First-principles data

At the HSE06 level, HgBeTe₂ (space group #122) (carriers: both) shows a minimum vertical separation between the two lowest conduction bands near the CBM (HSE06) of 0.07 eV, a minimum vertical separation between the two lowest conduction bands near the CBM (HSE06, up to 5 eV) of 0.07 eV, a smallest eigenvalue of the HSE06 hole effective mass tensor of 0.44 m_e, a largest principal hole effective mass (HSE06) of 0.46 m_e, a density of states effective mass of holes calculated with the HSE06 hybrid functional of 0.58 m_e and an assured hole density-of-states effective mass (HSE06) of 0.58 m_e.

At the r2SCAN+rVV10 level, SnF₃ (space group #148) shows a V/N of 12.9 Å3/atom.